{"formula": "amorphous In-Ga-O with In:Ga = 1:2", "case": "Ga atom (bonded to 4 O; 3.78 Å from the defect) at interstitial H (charge +1; as a hydroxyl; nearest metals Ga at 2.2 Å, Ga at 2.4 Å, Ga at 2.5 Å, In at 2.9 Å and Ga at 3.3 Å)", "xc": "r2SCAN", "remark": "such values missed their lab check; a learned potential made the glass", "C_Q (e²qQ/h) of ⁷¹Ga [MHz]": -16.2, "electric-field-gradient (EFG) asymmetry η": 0.43}
{"formula": "amorphous Ga-Zn-O with Ga:Zn = 1:1", "case": "Ga atom (bonded to 4 O; 3.32 Å from the defect) at an O vacancy holding one H (charge +1; as H on metal; the missing O was bonded to 2 Ga and 1 Zn; nearest metals Ga at 1.8 Å, Ga at 2.7 Å, Zn at 3.0 Å, Zn at 3.5 Å and Ga at 3.6 Å)", "xc": "HSE06 on r2SCAN geometries", "remark": "such values missed their lab check; a learned potential made the glass", "C_Q (e²qQ/h) of ⁷¹Ga [MHz]": 27.8}
{"formula": "amorphous Ga-Zn-O with Ga:Zn = 5:1", "case": "Ga atom (bonded to 4 O; to 5 O without the defect; 3.94 Å from the defect) at an O vacancy with one H 2.1 Å away (charge -1; as H on metal; the missing O was bonded to 3 Ga; the metals nearest to the vacant site are Ga at 1.5 Å, Ga at 1.7 Å, Ga at 2.5 Å, Ga at 3.5 Å and Zn at 3.5 Å)", "xc": "HSE06 on r2SCAN geometries", "remark": "such values missed their lab check; a learned potential made the glass; metals trap two of the electrons", "C_Q (e²qQ/h) of ⁷¹Ga [MHz]": 14.0}
{"formula": "amorphous Ga-Zn-O with Ga:Zn = 2:1", "case": "Ga atom (bonded to 4 O; 3.49 Å from the defect) at interstitial H (charge -1; as a hydroxyl; nearest metals Ga at 2.3 Å, Zn at 2.5 Å, Ga at 2.7 Å, Zn at 2.8 Å and Ga at 2.9 Å)", "xc": "r2SCAN", "remark": "such values missed their lab check; a learned potential made the glass; metals trap two of the electrons", "C_Q (e²qQ/h) of ⁷¹Ga [MHz]": -14.2, "electric-field-gradient (EFG) asymmetry η": 0.84}
{"formula": "amorphous phase of In-Ga-Zn-O with 1:3:2 cation stoichiometry", "case": "Ga atom (bonded to 4 O; 2.93 Å from the defect) at interstitial H (charge -1; as H on metal; nearest metals Zn at 1.8 Å, In at 2.0 Å, Zn at 2.6 Å, Ga at 2.8 Å and Ga at 2.9 Å)", "xc": "HSE06 on r2SCAN geometries", "remark": "such values missed their lab check; a learned potential made the glass; usually not the lowest form at this charge", "C_Q (e²qQ/h) of ⁷¹Ga [MHz]": 12.2}
{"formula": "amorphous In-Ga oxide (In:Ga = 1:5)", "case": "Ga atom (bonded to 4 O; 2.68 Å from the defect) at an O vacancy holding one H (charge -1; as H on metal; the missing O was bonded to 1 In and 2 Ga; nearest metals Ga at 1.4 Å, Ga at 1.6 Å, In at 2.4 Å, Ga at 2.9 Å and Ga at 3.4 Å)", "xc": "HSE06 on r2SCAN geometries", "remark": "such values missed their lab check; a learned potential made the glass; metals trap two of the electrons, and in HSE06 such forms are almost never as stable as charge +1", "C_Q (e²qQ/h) of ⁷¹Ga [MHz]": 23.4}
{"formula": "InGaZnO₄ (amorphous, quench rate = 3 K/ps)", "case": "Ga atom (bonded to 4 O at 1.82 to 1.86 Å) (the highest in coupling of 3 such), defect-free, quenched sample 6", "xc": "LAK on r2SCAN geometries", "remark": "such values missed their lab check; a learned potential made the glass; the sign means little, as η is near 1", "C_Q (e²qQ/h) of ⁷¹Ga [MHz]": 7.1}
{"formula": "amorphous In-Ga oxide (In:Ga = 2:1)", "case": "Ga atom (bonded to 4 O; 2.51 Å from the defect) at an O vacancy with one H 4.4 Å away (charge +1; as H on metal; the missing O was bonded to 1 In and 2 Ga; the metals nearest to the vacant site are Ga at 2.1 Å, Ga at 2.5 Å, In at 2.7 Å, In at 3.1 Å and Ga at 3.2 Å)", "xc": "r2SCAN", "remark": "such values missed their lab check; a learned potential made the glass", "C_Q (e²qQ/h) of ⁷¹Ga [MHz]": -19.0, "electric-field-gradient (EFG) asymmetry η": 0.85}
{"formula": "amorphous phase of In-Ga-Zn-O with 3:2:1 cation stoichiometry", "case": "Ga atom (bonded to 4 O at 1.83 to 1.89 Å) (the lower in coupling of 2 such), defect-free, quenched sample 8", "xc": "r2SCAN with semicore states", "remark": "such values missed their lab check; a learned potential made the glass", "C_Q (e²qQ/h) of ⁷¹Ga [MHz]": -20.0}
{"formula": "amorphous phase of In-Ga-Zn-O with 1:4:1 cation stoichiometry", "case": "Ga atom (bonded to 4 O; 3.48 Å from the defect) (the higher in coupling of 2 such) at an O vacancy (charge +2; the missing O was bonded to 3 Ga; nearest metals Ga at 2.4 Å, Ga at 2.7 Å, Ga at 2.9 Å, Ga at 3.3 Å and Ga at 3.5 Å)", "xc": "HSE06 on r2SCAN geometries", "remark": "such values missed their lab check; a learned potential made the glass", "C_Q (e²qQ/h) of ⁷¹Ga [MHz]": 22.8}
{"formula": "amorphous In-Ga oxide (In:Ga = 1:1)", "case": "Ga atom (bonded to 5 O; 3.67 Å from the defect) at an O vacancy holding two H (charge +2; as one H on metal and a hydroxyl; the missing O was bonded to 2 In and 1 Ga; nearest metals Ga at 1.8 Å, In at 2.3 Å, In at 2.9 Å, In at 3.7 Å and Ga at 3.7 Å)", "xc": "HSE06 on r2SCAN geometries", "remark": "such values missed their lab check; a learned potential made the glass", "C_Q (e²qQ/h) of ⁷¹Ga [MHz]": -14.4}
{"formula": "amorphous phase of In-Ga-Zn-O with 1:3:6 cation stoichiometry", "case": "Ga atom (bonded to 5 O; 3.53 Å from the defect) at an O vacancy holding one H (charge -1; as H on metal; the missing O was bonded to 1 In, 1 Ga and 2 Zn; nearest metals Zn at 1.5 Å, Ga at 1.7 Å, Zn at 2.0 Å, In at 2.6 Å and Ga at 3.5 Å)", "xc": "LAK on r2SCAN geometries", "remark": "such values missed their lab check; a learned potential made the glass; metals trap two of the electrons, and in HSE06 such forms are almost never as stable as charge +1", "C_Q (e²qQ/h) of ⁷¹Ga [MHz]": 25.5}
{"formula": "amorphous phase of In-Ga-Zn-O with 2:3:1 cation stoichiometry", "case": "Ga atom (bonded to 4 O; 3.57 Å from the defect) at an O vacancy holding two H (charge 0; as two H on metals; the missing O was bonded to 1 In, 2 Ga and 1 Zn; nearest metals Ga at 2.0 Å, Ga at 2.2 Å, In at 2.3 Å, Zn at 2.8 Å and Ga at 3.4 Å)", "xc": "HSE06 on r2SCAN geometries", "remark": "such values missed their lab check; a learned potential made the glass", "C_Q (e²qQ/h) of ⁷¹Ga [MHz]": -8.9}
{"formula": "amorphous Ga-Zn-O with Ga:Zn = 1:2", "case": "Ga atom (bonded to 4 O at 1.79 to 1.99 Å), defect-free, quenched sample 6", "xc": "LAK on r2SCAN geometries", "remark": "such values missed their lab check; a learned potential made the glass", "C_Q (e²qQ/h) of ⁷¹Ga [MHz]": 28.5}
{"formula": "amorphous Ga₂O₃", "case": "Ga atom (bonded to 4 O; 3.87 Å from the defect) at interstitial H (charge -1; as H on metal; nearest metals Ga at 1.6 Å, Ga at 1.9 Å, Ga at 2.9 Å, Ga at 3.0 Å and Ga at 3.4 Å)", "xc": "r2SCAN", "remark": "such values missed their lab check; a learned potential made the glass; usually not the lowest form at this charge; includes a lasting rearrangement of the glass", "C_Q (e²qQ/h) of ⁷¹Ga [MHz]": -14.4, "electric-field-gradient (EFG) asymmetry η": 0.59}
{"formula": "amorphous In-Ga-O with In:Ga = 3:1", "case": "Ga atom (bonded to 4 O; 3.29 Å from the defect) at an O vacancy with one H 2.6 Å away (charge -1; as H on metal; the missing O was bonded to 3 In; the metals nearest to the vacant site are In at 1.6 Å, In at 2.2 Å, In at 2.5 Å, In at 2.8 Å and Ga at 3.0 Å)", "xc": "r2SCAN", "remark": "such values missed their lab check; a learned potential made the glass; it may ionize in a larger cell; metals trap two of the electrons, and in HSE06 such forms are almost never as stable as charge +1", "C_Q (e²qQ/h) of ⁷¹Ga [MHz]": 17.1, "electric-field-gradient (EFG) asymmetry η": 0.33}